DFT results

K2ZnGe2O6 (space group C2221) by r2SCAN -> mean K on-site force constant 35 N/m, mean Zn on-site force constant 187 N/m, mean Ge on-site force constant 597 N/m, mean O on-site force constant 250 N/m